- beta-Si3N4, Y-for-Si substitution (Y_{Si}), defect charge -1, conc. 1E20 cm-3, temp. 300 K, relaxation-time approx., w/o free-carrier scattering: HSE06 (partly with r2SCAN force constants) + T-matrix and Boltzmann transport (remark: the same calculation in r2SCAN missed its lab check on dopants that give free carriers; the defect's scattering is probably a little low; this method makes the pure crystal's conductivity far too high) cut-off frequency below which phonon modes account for 50% of the lattice heat conduction 4.1 THz, phonon mean-free-path threshold below which 50% of heat conduction occurs 55 nm
- BN (space group No. 216), F-for-N substitution (F_{N}), defect charge +2, conc. 1E20 cm-3, temp. 300 K, relaxation-time approx., w/o free-carrier scattering: r2SCAN + T-matrix and Boltzmann transport (remark: this method missed its lab check on dopants that give free carriers; the defect's scattering is probably a little low) cut-off frequency below which phonon modes account for 50% of the lattice heat conduction 9.6 THz, phonon mean-free-path threshold below which 50% of heat conduction occurs 190 nm
- ZnInGaO4 (space group R3m), Nb on Ga's site, ordered model, charge +2, no free-carrier scattering, 1e20 defects/cm³, 300 K, relaxation-time approximation: PBEsol (partly with r2SCAN force constants) + T-matrix and Boltzmann transport (remark: the same calculation in r2SCAN missed its lab check on dopants that give free carriers; the defect's scattering is probably a little low; the real, disordered material conducts heat much less well) cut-off frequency below which phonon modes account for 50% of the lattice heat conduction 1.5 THz, phonon mean-free-path threshold below which 50% of heat conduction occurs 220 nm
- zinc-blende GaAs (space group F-43m), Zn on Ga's site, charge -1, no free-carrier scattering, 1e20 defects/cm³, 300 K, relaxation-time approximation: HSE06 (partly with r2SCAN force constants) + T-matrix and Boltzmann transport (remark: the same calculation in r2SCAN missed its lab check on dopants that give free carriers; the defect's scattering is probably a little low; the change in the bonds probably reaches beyond the atoms calculated) cut-off frequency below which phonon modes account for 50% of the lattice heat conduction 1.7 THz, phonon mean-free-path threshold below which 50% of heat conduction occurs 230 nm
- 4H-SiC (space group No. 186), I-for-C substitution (I_{C}), 4H phase, 1×10²⁰ cm⁻³ defects on C h sites, charge state +3, at 300 K, within the RTA, without free-carrier scattering: PBEsol (partly with r2SCAN force constants) + T-matrix and Boltzmann transport (remark: the same calculation in r2SCAN missed its lab check on dopants that give free carriers; the defect's scattering is probably a little low; from a small supercell, whose images affect the defect strongly) cut-off frequency below which phonon modes account for 50% of the lattice heat conduction 2.6 THz, phonon mean-free-path threshold below which 50% of heat conduction occurs 680 nm
- wurtzite AlN (space group No. 186), Sn-for-Al substitution (Sn_{Al}), defect charge -1, conc. 1E20 cm-3, temp. 300 K, relaxation-time approx., w/o free-carrier scattering: r2SCAN + T-matrix and Boltzmann transport (remark: this method missed its lab check on dopants that give free carriers; the defect's scattering is probably a little low) cut-off frequency below which phonon modes account for 50% of the lattice heat conduction 6.5 THz, phonon mean-free-path threshold below which 50% of heat conduction occurs 47 nm
- monoclinic Ga2O3, oxygen monovacancy (V_O), 3-coordinated O site shared by two Ga octahedra, 1×10²⁰ defects per cm³ with charge +2, phonon scattering by electrons and holes omitted, within the RTA at 300 K: PBEsol (partly with r2SCAN force constants) + T-matrix and Boltzmann transport (remark: the same calculation in r2SCAN missed its lab check on dopants that give free carriers; the defect's scattering is probably a little low; a lower structure may have been missed; this charge state may not be the stable one) cut-off frequency below which phonon modes account for 50% of the lattice heat conduction 1.9 THz, phonon mean-free-path threshold below which 50% of heat conduction occurs 59 nm
- c-BAs, Sb-for-B substitution (Sb_{B}), defect charge q = 0, n_def = 1 × 10^20 cm^-3, T = 300 K, RTA solution: HSE06 (partly with r2SCAN force constants) + T-matrix and Boltzmann transport (remark: the same calculation in r2SCAN missed its lab check; rough, as its electronic state depends on the k-points; rough, as an atom is too loosely held to be harmonic; the force constants are rough) cut-off frequency below which phonon modes account for 50% of the lattice heat conduction 4.7 THz, phonon mean-free-path threshold below which 50% of heat conduction occurs 95 nm